First-principles data

DFT-r2SCAN predicts that La<sub>2</sub>Ru [P4<sub>2</sub>/mnm] has a colour parameter L* of 78, a CIELAB a* of -1, a colour coordinate b* of 2 and a CIELAB chroma C* of 2.
DFT-r2SCAN gives YMg<sub>2</sub>Ir [Cmcm] a colour parameter L* of 75, a CIELAB a* of 1, a colour coordinate b* of 0.00 and a CIELAB chroma C* of 1.
r2SCAN+rVV10 predicts that Ba2SrSnO [Imma] has a colour parameter L* of 67, a CIELAB a* of 0.00, a colour coordinate b* of -1 and a CIELAB chroma C* of 1.
DFT-r2SCAN predicts that Sr<sub>2</sub>Mg<sub>2</sub>Ag<sub>15</sub> [R-3m] has a colour parameter L* of 95, a CIELAB a* of 0.00, a colour coordinate b* of 3 and a CIELAB chroma C* of 3.